First-principles data

Si7C5Ge2 (space group R3m), at 1 GPa; LDA; density of electronic states g(E) within roughly 0.4 eV on either side of the Fermi level 0.184 states/eV per atom
ordered In0.5Ga1.5Al2NAs3 (space group Cm, No. 8), on the lattice of InGa3Al4N2P6; optB88-vdW; density of electronic states g(E) within roughly 0.4 eV on either side of the Fermi level 0.075 states/eV per atom